DFT results

According to SevenNet-l3i5 (machine-learned potential), Mg2MnI3Br3 (P1, No. 1) (remark: doubtful: it includes the strain energy of another functional's geometry) has an alloy formation enthalpy from the P-31m parent compounds Mg2MnI6 and Mg2MnBr6 of 9.448 meV per atom.